Computed values

[r²SCAN] NaPd5As2 in Immm, #71: average Bader volume per Na atom = 9.4 Å3, average Bader volume per Pd atom = 18.7 Å3, average Bader volume per As atom = 17.9 Å3
[r²SCAN] PdPtB in P2/m, #10: average Bader volume per Pd atom = 15.1 Å3, average Bader volume per Pt atom = 17.6 Å3, average Bader volume per B atom = 6.0 Å3
[r2SCAN+rVV10] Fr4InSbCl12 in P4/mmm: energy above the convex hull = 0.0 meV/atom, calculated density = 4.55 g/cm³, SOC-corrected formation energy = -1.760 eV atom⁻¹
[r²SCAN] V2WRh9 in R-3m, #166: distance between the nearest vanadium and rhodium atoms = 2.60 angstrom, nearest-neighbour Rh–Rh distance = 2.66 angstrom, distance between the nearest tungsten and rhodium atoms = 2.67 angstrom
[r²SCAN] Nb8V in I4/mmm, #139: heat of formation = 0.01 eV atom⁻¹
[r²SCAN] Zr3AlS in Cmcm: compression modulus = 123 GPa
[r2SCAN+rVV10] Bi4As3Se in Pm, #6: elastic stiffness constant C11 = 61.3 GPa, elastic stiffness constant C12 = 23.1 GPa, elastic stiffness constant C13 = 39.5 GPa, elastic stiffness constant C22 = 87.4 GPa, elastic stiffness constant C23 = 41.2 GPa, elastic stiffness constant C33 = 78.3 GPa
[r²SCAN] Mg2Pt5Ge in Pbam, #55: magnitude of CQ(Ge) = 33.4 MHz, max. NQR freq. (Ge) = 5.56 MHz